First-principles data

We ran hybrid DFT (HSE06) on ordered Al0.25In0.75N in Cm, #8 (under biaxial strain of -1.5% in the (010) plane) and found that its calculated smallest direct gap is 1.606 eV.